Calculated properties

Si2H6 on the 2×1 Ge(100) surface, each dimer half OH- and half H-terminated, with the OH ends all on one side of the row (coverage 0.78 per nm², reacted: split into SiOH3 (with OH from the surface, on Ge) and SiH4 (unbound), 1 Si-H and 1 Si-Si bonds opened and 1 Si-H bond formed) was studied in rev-vdW-DF2//r²SCAN+rVV10 (remark: not checked against measurements; other products may be lower), where its energy change on reactive adsorption of the gas-phase molecule (negative if exothermic) equals -1.37 eV.

OH adsorbed on β-Si3N4(10-10) with 4.5 NH2 and 4.5 NH per nm² (coverage 0.76 per nm², reacted: OH2 (with H from the surface, unbound)) was studied in r²SCAN+rVV10 (remark: not checked against measurements; other products may be lower), where its energy change on reactive adsorption of the gas-phase molecule (negative if exothermic) equals -1.46 eV.

Within rev-vdW-DF2//r²SCAN+rVV10, MoF6 on the clean wurtzite ZnO(10-10) surface (coverage 0.75 per nm², reacted: split into MoOF5 (with O from the surface, on Zn) and F (on Zn), 1 Mo-F bond opened) (remark: not checked against measurements; other products may be lower) is found to have an energy change on reactive adsorption of the gas-phase molecule (negative if exothermic) of -2.49 eV.